First-principles data

crystal  symmetry  case  theory  calculated E_gap [eV]
HfSi5C6  R3  +1.5% biaxial strain in the (0001) plane  GW (G0W0@PBE)  2.1
BaCu2Te2  P-3m1  -  DD-r²SCANH  1.4